First-principles data

We ran r2SCAN on InTlNa2Cl4 [P2/m] and found that its mean distance from the Cl site to its 6 nearest neighbours is 3.013 Å. When InNaRb2Cl4 [P2/m] is calculated with r2SCAN, the mean distance from the Cl site to its 6 nearest neighbours is 3.172 Å.